{"formula": "zinc-blende ZnS", "case": "point defect V(S)^{×}, supercell size: 32 atoms, chemical potential limit: Zn-rich", "xc": "DFT (PBE)", "defect formation energy [eV]": 1.99}
{"formula": "CuPt-ordered GaInAs2", "sg": "R3m", "case": "neutral In interstitial, 28-atom cell", "xc": "DFT (PBEsol)", "calculated gap between filled and empty levels [eV]": 0.000}
{"formula": "orthorhombic In3P2As", "sg": "Imm2, no. 44", "case": "(100)-oriented surface, 6.3 Å slab", "xc": "PBE0", "ionization potential [eV]": 5.85}
{"formula": "orthorhombic TiGeO4", "sg": "Cmmm, no. 65", "case": "(010)-oriented surface, 16.3 Å slab", "xc": "revPBE", "electron affinity [eV]": 6.38}
{"formula": "rhombohedral AuCuSn2", "sg": "R3, no. 146", "xc": "r2SCAN+rVV10", "density of states within about 0.4 eV of the Fermi level [states/eV per atom]": 0.318}
{"formula": "PbSbAsO6", "sg": "P-31c", "xc": "SevenNet-l3i5 (machine-learned potential)", "remark": "doubtful: the cell and its end members may not have kept one structure", "energy of mixing from PbAs2O6 and PbSb2O6 in the P-31m structure [meV/atom]": 11.73}
{"formula": "Hf2TiCN2", "sg": "I4mm", "xc": "PET-OMat-S (machine-learned potential)", "volume [Å³ per atom]": 11.4}
{"formula": "NbRu2Al", "sg": "P4/mmm", "case": "(110) surface, 8.7 Å film", "xc": "DFT (PBE)", "density of states within about 0.2 eV of the Fermi level [states/eV per atom]": 0.515}